unsupported 5-cation-layer (111) slab cleaved from ferroelectric o-HfO2 (Pca21), polar along c, each face carrying 1 H2O per 45 Å² cell, with 1 H⁺ fewer on the positive face and 1 more on the negative face by r²SCAN+rVV10 (remark: not checked against measurements) -> polar displacement in the film's middle as a share of the bulk's (along the bulk's direction) 102 %, polar displacement of the cations relative to the anions in the film's middle (in-plane magnitude) 0.233 Å, polar displacement of the cations relative to the anions in the film's middle (toward the positive face) 0.180 Å
unsupported 6-cation-layer (100) slab cleaved from ferroelectric o-ZrO2 (Pca21), polar along c, each face carrying 2 NH in place of 2 O per 26 Å² by r²SCAN+rVV10 (remark: not checked against measurements) -> polar displacement in the film's middle as a share of the bulk's (along the bulk's direction) 91 %, polar displacement of the cations relative to the anions in the film's middle (in-plane magnitude) 0.264 Å, polar displacement of the cations relative to the anions in the film's middle (out-of-plane magnitude) 0.000 Å
a free-standing (011) film of 10 cation layers cut from polar orthorhombic (Pca21) Hf0.5Zr0.5O2, polar axis c, Hf and Zr in alternate planes, bare by r²SCAN+rVV10 (remark: not checked against measurements; it may have no barrier to the lower form; only metastable) -> polar displacement in the film's middle as a share of the bulk's (along the bulk's direction) 67 %, polar displacement of the cations relative to the anions in the film's middle (in-plane magnitude) 0.203 Å, polar displacement of the cations relative to the anions in the film's middle (toward the positive face) 0.070 Å